| crystal | space group | case | functional | cost of the cheapest exchange of two atoms by a learned potential, in cells that it relaxed and DFT didn't [eV] | height of the lowest other order in the smallest cells, or in any if it lies clearly below the crystal, by a learned potential, in cells that it relaxed and DFT didn't [meV per atom] |
|---|---|---|---|---|---|
| Sr4Y4Mn2Fe3Zr3O24 | Cc | pair: Fe Mn | a learned potential | -0.13 | -3 |